transition-state theory on optB88-vdW//r2SCAN+rVV10 (no better than guessing on published processes) gives the initial uptake of tricarbonyl(trimethylenemethane)ruthenium after the inhibitor trimethoxy(propyl)silane (100 Pa; a layer with a one-molecule gap in each cell wherever it stays) on Cu2O(100) with 5.6 bridging OH per nm² (a model of copper's native oxide) versus amorphous SiO2 with 4.1 OH per nm² (precursor at 10 Pa) (remark: r2SCAN+rVV10 missed its lab check on sticking probabilities; first steps on ideal surfaces, not a film's selectivity; one patch of a glass that a learned potential made; the limits are for a further step that takes 1 s or no time; the reference surface relaxed to a lower form; the slab has a lower form; this approach missed its lab check on selectivity; uptake on oxidised Cu may be too low) a lower limit of log10 of the uptake rate on oxidised Cu over that on SiO2 (150 °C) of -8.4, a lower limit of log10 of the uptake rate on oxidised Cu over that on SiO2 (250 °C) of -2.9, a lower limit of log10 of the uptake rate on oxidised Cu over that on SiO2 (350 °C) of -2.4, a upper limit of log10 of the uptake rate on oxidised Cu over that on SiO2 (150 °C) of -2.8, a upper limit of log10 of the uptake rate on oxidised Cu over that on SiO2 (250 °C) of 6.6 and a upper limit of log10 of the uptake rate on oxidised Cu over that on SiO2 (350 °C) of 5.7.